- monoclinic HfO2, niobium–hydrogen complex (Nb_Hf–H_i), in the q = 0 charge state: r²SCAN (remark: such values missed their lab check, which had only other elements; the frozen core may make Hf's shifts 10 to 20% too large) Hf 4f binding energy shift relative to defect-free bulk in the initial-state approximation (single atom 3.8 Å from the defect centre) -0.08 eV